First-principles data

velikite (Cu2HgSnS4), uniaxial strain ε = -2% along [110] by PBEsol => lowest optical phonon at the zone centre (negative if imaginary) 44.23 cm⁻¹